Task: estimate the PET-OMat-S+D3(BJ) (machine-learned potential) result for a neutral interstitial silver atom (Ag(i)) in SrSi2-type barium silicide (Ba-rich limit, 48-atom supercell).
Answer: energy of formation 1.98 eV

Task: estimate the PET-MAD-S 1.6 (machine-learned potential) result for tin at the aluminum position (SnAl) in SrTiPt2Al (I-4m2, No. 119) (on 1 of 5 sublattice sites).
Answer: energy of substitution 0.59 eV

Task: estimate the PET-OMAD-S (machine-learned potential) result for the (10-10) surface of Cd2ZnSe3 (P31m) (6.3 Å film).
Answer: surface energy γ 0.32 J/m2

Task: estimate the r2SCAN+rVV10 result for a neutral vacancy on the manganese sublattice (VMn) in MnFe2Al (F-43m, No. 216) (32-atom supercell, referenced to the pure elements).
Answer: energy of formation 1.25 eV

Task: estimate the HSEsol result for Sn4GeSi7 (P1, No. 1) (remark: doubtful: the average over energy may be far from the value at the Fermi level itself, and can even change the other way).
Answer: N(E) within ~0.4 eV of EF 0.033 states/eV per atom

Task: estimate the SCAN result for Sr2Sc2O5 (C2/m, No. 12) (remark: doubtful: it includes the strain energy of another functional's geometry).
Answer: ΔHf -3.48 eV atom⁻¹

Q: What does HSE06 give for the (010) surface of KLi2As (Pmmn) (9.9 Å film)?
A: The ionization potential is 3.30 eV.

Task: estimate the r2SCAN result for a neutral vacancy on the niobium sublattice (VNb) (site 3 of 3) in TaNb7 (I4/mmm, No. 139) (32 atoms/cell).
Answer: average outward breathing displacement of the defect's nearest neighbours -0.030 Å and greatest distance moved by any host atom 0.054 Å